With HISS, we obtain for monoclinic Y2AgAuS4 (space group #6) (remark: doubtful: the cell and its end members may not have kept one structure) an energy of mixing from YAgS2 and YAuS2 in the P2/m structure of 3.188 meV/atom.